Computed values

Task: estimate the PET-OMat-S (machine-learned potential) result for NbNi6Cd (#123).
Answer: C44 98.21 GPa, Hill-averaged Poisson ratio 0.307, aggregate compressional wave velocity V_P 5.496 km s⁻¹, aggregate shear-wave velocity V_S 2.901 km s⁻¹ and θ_D from elastic constants 414.6 K

Q: What does PET-MAD-S 1.6+D3(BJ) (machine-learned potential) give for CaMoN2 (#194)?
A: The C44 is 163.3 GPa, the Hill-averaged Poisson ratio is 0.210, the aggregate compressional wave velocity V_P is 8.449 km s⁻¹, the aggregate shear-wave velocity V_S is 5.119 km s⁻¹ and the θ_D from elastic constants is 754.7 K.

Task: estimate the PET-OMAD-S (machine-learned potential) result for Be5Hf (#191).
Answer: C44 149.5 GPa, Hill-averaged Poisson ratio 0.160, aggregate compressional wave velocity V_P 6.452 km s⁻¹, aggregate shear-wave velocity V_S 4.105 km s⁻¹ and θ_D from elastic constants 622.5 K

Task: estimate the SevenNet-0 (machine-learned potential) result for CuSiAsO (#160).
Answer: C44 12.49 GPa, Hill-averaged Poisson ratio 0.393, aggregate compressional wave velocity V_P 4.407 km s⁻¹, aggregate shear-wave velocity V_S 1.851 km s⁻¹ and θ_D from elastic constants 244.6 K

Q: What does PBEsol+D3(BJ) give for KAuCl2 (#166) (remark: doubtful: it relaxed to a cell whose proportions differ from the given one's by over 8%)?
A: The C44 is -2.57 GPa.

Q: What does PET-MAD-S 1.6 (machine-learned potential) give for CaAl2C2 (#164)?
A: The C44 is 103.2 GPa, the Hill-averaged Poisson ratio is 0.168, the aggregate compressional wave velocity V_P is 9.432 km s⁻¹, the aggregate shear-wave velocity V_S is 5.960 km s⁻¹ and the θ_D from elastic constants is 828.2 K.

Task: estimate the PET-OMat-S (machine-learned potential) result for YCuSn (#129).
Answer: C44 31.06 GPa, Hill-averaged Poisson ratio 0.281, aggregate compressional wave velocity V_P 4.293 km s⁻¹, aggregate shear-wave velocity V_S 2.370 km s⁻¹ and θ_D from elastic constants 279.7 K

Q: What does SevenNet-0 (machine-learned potential) give for CaZn2GaSi (#119)?
A: The C44 is 9.71 GPa, the Hill-averaged Poisson ratio is 0.419, the aggregate compressional wave velocity V_P is 4.029 km s⁻¹, the aggregate shear-wave velocity V_S is 1.501 km s⁻¹ and the θ_D from elastic constants is 189.7 K.